[r²SCAN+rVV10 with HSE06 band edges] P-3m1 MgBr2 (0001)/Immm K2PtS2 (011) heterojunction: band offset VBM(MgBr2) − VBM(K2PtS2) = -4.22 eV, band offset CBM(MgBr2) − CBM(K2PtS2) = -1.17 eV
[r²SCAN+rVV10 with HSE06 band edges] F-43m BN (110)/P21/c SrBiO3 (10-1) heterojunction: band offset VBM(BN) − VBM(SrBiO3) = -0.518 eV, band offset CBM(BN) − CBM(SrBiO3) = 4.18 eV
[r²SCAN+rVV10 with HSE06 band edges] P42/mnm SnO2(110) on P42/mnm GeO2(100): band offset VBM(SnO2) − VBM(GeO2) = 0.0381 eV, band offset CBM(SnO2) − CBM(GeO2) = -0.859 eV
[r²SCAN+rVV10 with HSE06 band edges] Fm-3m KI (100)/Fm-3m Cs2PtCl6 (100) heterojunction: band offset VBM(KI) − VBM(Cs2PtCl6) = 0.742 eV, band offset CBM(KI) − CBM(Cs2PtCl6) = 2.30 eV
[r²SCAN+rVV10 with HSE06 band edges] Fm-3m MgO(100) on Pm-3m Mg3NF3(100): band offset VBM(MgO) − VBM(Mg3NF3) = -1.11 eV, band offset CBM(MgO) − CBM(Mg3NF3) = 0.0987 eV
[r²SCAN+rVV10 with HSE06 band edges] P-3m1 CaI2(0001) on R-3m CdCl2(0001): band offset VBM(CaI2) − VBM(CdCl2) = 1.98 eV, band offset CBM(CaI2) − CBM(CdCl2) = 1.40 eV
[r²SCAN+rVV10 with HSE06 band edges] P21/c ZrO2(110) on P63/mmc WS2(0001): band offset VBM(ZrO2) − VBM(WS2) = -1.38 eV, band offset CBM(ZrO2) − CBM(WS2) = 2.31 eV
[r²SCAN+rVV10 with HSE06 band edges] R-3m RbLuO2(0001) on R-3m KLuS2(10-14), fit 4: band offset VBM(RbLuO2) − VBM(KLuS2) = 2.34 eV, band offset CBM(RbLuO2) − CBM(KLuS2) = 4.22 eV
[r²SCAN+rVV10 with HSE06 band edges] Fm-3m LiCl (100)/F-43m CuI (110) heterojunction: band offset VBM(LiCl) − VBM(CuI) = -2.47 eV, band offset CBM(LiCl) − CBM(CuI) = 2.87 eV
[r²SCAN+rVV10 with HSE06 band edges] C2/c ZrMo2O8 (11-1)/C2/c Nb2O5 (111) heterojunction: band offset VBM(ZrMo2O8) − VBM(Nb2O5) = 0.0746 eV, band offset CBM(ZrMo2O8) − CBM(Nb2O5) = 0.298 eV
[r²SCAN+rVV10 with HSE06 band edges] Pm-3m SrTiO3 (100)/Pnma Sb2Se3 (100) heterojunction: band offset VBM(SrTiO3) − VBM(Sb2Se3) = -1.41 eV, band offset CBM(SrTiO3) − CBM(Sb2Se3) = 0.581 eV
[r²SCAN+rVV10 with HSE06 band edges] Pnma GeS (100)/R-3m Sb2Te3 (0001) heterojunction: band offset VBM(GeS) − VBM(Sb2Te3) = -0.323 eV, band offset CBM(GeS) − CBM(Sb2Te3) = 1.15 eV
[r²SCAN+rVV10 with HSE06 band edges] I-42d MgGeP2 (100)/P63mc ZnO (11-20) heterojunction: band offset VBM(MgGeP2) − VBM(ZnO) = 1.65 eV, band offset CBM(MgGeP2) − CBM(ZnO) = 1.21 eV
[r²SCAN+rVV10 with HSE06 band edges] Pm-3m TlCl (100)/R-3m KSmS2 (10-14) heterojunction (remark: 4f levels left out): band offset VBM(TlCl) − VBM(KSmS2) = 0.0990 eV, band offset CBM(TlCl) − CBM(KSmS2) = -0.726 eV
[r²SCAN+rVV10 with HSE06 band edges] Fm-3m SrCl2 (111)/R-3m CsICl2 (12-32) heterojunction: band offset VBM(SrCl2) − VBM(CsICl2) = -1.13 eV, band offset CBM(SrCl2) − CBM(CsICl2) = 2.31 eV
[r²SCAN+rVV10 with HSE06 band edges] F-43m CdTe (110)/I41/amd HfSiO4 (101) heterojunction: band offset VBM(CdTe) − VBM(HfSiO4) = 2.23 eV, band offset CBM(CdTe) − CBM(HfSiO4) = -3.77 eV
[r²SCAN+rVV10 with HSE06 band edges] C2/c BiVO4 (010)/4H SiC (11-20) heterojunction: band offset VBM(BiVO4) − VBM(SiC) = -1.20 eV, band offset CBM(BiVO4) − CBM(SiC) = -1.21 eV
[r²SCAN+rVV10 with HSE06 band edges] Fm-3m CaO (100)/P63/m Ca5P3O12F (11-20) heterojunction: band offset VBM(CaO) − VBM(Ca5P3O12F) = 2.15 eV, band offset CBM(CaO) − CBM(Ca5P3O12F) = -0.0837 eV
[r²SCAN+rVV10 with HSE06 band edges] F-43m GaSb(110) on Fm-3m Li2Se(110), fit 2: band offset VBM(GaSb) − VBM(Li2Se) = 2.46 eV, band offset CBM(GaSb) − CBM(Li2Se) = -0.601 eV
[r²SCAN+rVV10 with HSE06 band edges] F-43m GaSb(110) on F-43m BeSe(110): band offset VBM(GaSb) − VBM(BeSe) = 1.95 eV, band offset CBM(GaSb) − CBM(BeSe) = -0.771 eV
[r²SCAN+rVV10 with HSE06 band edges] Pnma NaMgF3 (101)/Pm-3m LaAlO3 (100) heterojunction: band offset VBM(NaMgF3) − VBM(LaAlO3) = -3.52 eV, band offset CBM(NaMgF3) − CBM(LaAlO3) = 1.22 eV
[r²SCAN+rVV10 with HSE06 band edges] Fm-3m BaO (100)/Ibam SiS2 (110) heterojunction, fit 2: band offset VBM(BaO) − VBM(SiS2) = 2.51 eV, band offset CBM(BaO) − CBM(SiS2) = 1.86 eV
[r²SCAN+rVV10 with HSE06 band edges] C2/m AlNbO4 (001)/Pnnm OsAs2 (010) heterojunction: band offset VBM(AlNbO4) − VBM(OsAs2) = -2.53 eV, band offset CBM(AlNbO4) − CBM(OsAs2) = 1.33 eV
[r²SCAN+rVV10 with HSE06 band edges] P21/m V2O5 (001)/P-3m1 Pd3P2S8 (0001) heterojunction: band offset VBM(V2O5) − VBM(Pd3P2S8) = -1.92 eV, band offset CBM(V2O5) − CBM(Pd3P2S8) = -1.61 eV
[r²SCAN+rVV10 with HSE06 band edges] Pnma LaYO3 (110)/P-3m1 CaMg2N2 (0001) heterojunction: band offset VBM(LaYO3) − VBM(CaMg2N2) = -2.02 eV, band offset CBM(LaYO3) − CBM(CaMg2N2) = 1.03 eV
[r²SCAN+rVV10 with HSE06 band edges] Fm-3m CaF2 (110)/R-3m CdCN2 (11-20) heterojunction: band offset VBM(CaF2) − VBM(CdCN2) = -4.12 eV, band offset CBM(CaF2) − CBM(CdCN2) = 1.78 eV
[r²SCAN+rVV10 with HSE06 band edges] P63mc CdS(0001)A on R-3c Al2O3(0001): band offset VBM(CdS) − VBM(Al2O3) = 1.34 eV, band offset CBM(CdS) − CBM(Al2O3) = -4.67 eV
[r²SCAN+rVV10 with HSE06 band edges] F-43m CuI (110)/I4/mcm SrS2 (112) heterojunction: band offset VBM(CuI) − VBM(SrS2) = 0.0323 eV, band offset CBM(CuI) − CBM(SrS2) = 0.212 eV
[r²SCAN+rVV10 with HSE06 band edges] Fm-3m BaF2 (110)/P212121 Ag2SiO3 (011) heterojunction: band offset VBM(BaF2) − VBM(Ag2SiO3) = -3.45 eV, band offset CBM(BaF2) − CBM(Ag2SiO3) = 3.36 eV
[r²SCAN+rVV10 with HSE06 band edges] F-43m GaN(110) on Fd-3m MgSc2S4(110): band offset VBM(GaN) − VBM(MgSc2S4) = -0.122 eV, band offset CBM(GaN) − CBM(MgSc2S4) = 0.273 eV
[r²SCAN+rVV10 with HSE06 band edges] P63mc InN (11-20)/I41/amd TaBO4 (100) heterojunction: band offset VBM(InN) − VBM(TaBO4) = 2.24 eV, band offset CBM(InN) − CBM(TaBO4) = -2.37 eV
[r²SCAN+rVV10 with HSE06 band edges] I41/a BaWO4 (001)/P21/c Ca3WO6 (001) heterojunction: band offset VBM(BaWO4) − VBM(Ca3WO6) = -0.163 eV, band offset CBM(BaWO4) − CBM(Ca3WO6) = 1.43 eV